First-principles data

## a-InGaZnO4 model prepared by cooling at 270 K/ps, Ga atom (bonded to 4 O; 3.75 Å from the defect) at an O vacancy (charge +2; the missing O was bonded to 1 Ga and 2 Zn; nearest metals Ga at 2.0 Å, Ga at 3.0 Å, Zn at 3.0 Å, Zn at 3.0 Å and Ga at 3.1 Å)
r²SCAN results
remark: such values missed their lab check; a learned potential made the glass; includes a lasting rearrangement of the glass; the sign means little, as η is near 1
⁷¹Ga NMR quadrupolar coupling parameter C_Q: 13.9 MHz
quadrupole asymmetry parameter η: 0.95

## amorphous In-Ga-Zn-O (In:Ga:Zn = 1:3:2), Ga atom (bonded to 4 O; 3.63 Å from the defect) at interstitial H (charge -1; as a hydroxyl; nearest metals Ga at 2.4 Å, Zn at 2.6 Å, In at 3.0 Å, Ga at 3.1 Å and Zn at 3.3 Å)
r²SCAN results
remark: such values missed their lab check; a learned potential made the glass; metals trap two of the electrons, and in HSE06 such forms are almost never as stable as charge +1; includes a lasting rearrangement of the glass
⁷¹Ga NMR quadrupolar coupling parameter C_Q: -19.0 MHz
quadrupole asymmetry parameter η: 0.84

## amorphous Ga-Zn oxide (Ga:Zn = 2:1), Ga atom (bonded to 4 O and 1 H; to 4 O without the defect; 2.13 Å from the defect) at interstitial H (charge -1; as H on metal; nearest metals Ga at 1.6 Å, Ga at 2.1 Å, Ga at 2.9 Å, Zn at 3.1 Å and Zn at 3.2 Å)
r²SCAN results
remark: such values missed their lab check; a learned potential made the glass; usually not the lowest form at this charge; includes a lasting rearrangement of the glass
⁷¹Ga NMR quadrupolar coupling parameter C_Q: -24.6 MHz
quadrupole asymmetry parameter η: 0.67

## amorphous Ga2O3, Ga atom (neighbours O at 1.89, 1.91, 2.03 and 2.06 Å; H at 1.52 Å; nearest metal Ga at 2.84 Å; 1.52 Å from the defect) at an O vacancy holding one H (charge -1; as H on metal; the missing O was bonded to 3 Ga; nearest metals Ga at 1.6 Å, Ga at 1.6 Å, Ga at 2.1 Å, Ga at 3.3 Å and Ga at 3.4 Å)
LAK on r2SCAN geometries results
remark: such values missed their lab check; a learned potential made the glass; metals trap two of the electrons, and in HSE06 such forms are almost never as stable as charge +1
⁷¹Ga NMR quadrupolar coupling parameter C_Q: -36.9 MHz
quadrupole asymmetry parameter η: 0.19

## amorphous In-Ga-Zn-O (In:Ga:Zn = 1:2:1), Ga atom (bonded to 4 O; to 5 O without the defect; 2.62 Å from the defect) at an O vacancy holding one H (charge -1; as H on metal; the missing O was bonded to 3 Ga; nearest metals In at 1.6 Å, Zn at 1.7 Å, In at 2.6 Å, Ga at 2.7 Å and Zn at 3.9 Å)
HSE06 on r2SCAN geometries results
remark: such values missed their lab check; a learned potential made the glass; metals trap two of the electrons, and in HSE06 such forms are almost never as stable as charge +1
⁷¹Ga NMR quadrupolar coupling parameter C_Q: -14.2 MHz

## amorphous In-Ga-Zn-O (In:Ga:Zn = 2:2:1), Ga atom (bonded to 4 O; 3.99 Å from the defect) at interstitial H (charge -1; as H on metal; nearest metals In at 1.8 Å, Ga at 2.7 Å, In at 2.9 Å, Ga at 3.3 Å and Ga at 3.7 Å)
HSE06 on r2SCAN geometries results
remark: such values missed their lab check; a learned potential made the glass; usually not the lowest form at this charge; includes a lasting rearrangement of the glass
⁷¹Ga NMR quadrupolar coupling parameter C_Q: 16.7 MHz

## amorphous In-Ga oxide (In:Ga = 1:5), Ga atom (bonded to 4 O at 1.80 to 1.88 Å) (the lower in coupling of 2 such), defect-free, quenched sample 1
LAK on r2SCAN geometries results
remark: such values missed their lab check; a learned potential made the glass
⁷¹Ga NMR quadrupolar coupling parameter C_Q: -16.5 MHz

## amorphous In-Ga-Zn oxide (In:Ga:Zn = 2:1:1), Ga atom (bonded to 5 O; to 4 O without the defect; 3.09 Å from the defect) at interstitial H (charge -1; as a hydroxyl; nearest metals Ga at 2.4 Å, In at 2.5 Å, In at 2.6 Å, Zn at 2.7 Å and In at 3.0 Å)
HSE06 on r2SCAN geometries results
remark: such values missed their lab check; a learned potential made the glass; it may ionize in a larger cell; metals trap two of the electrons, and in HSE06 such forms are almost never as stable as charge +1
⁷¹Ga NMR quadrupolar coupling parameter C_Q: 18.5 MHz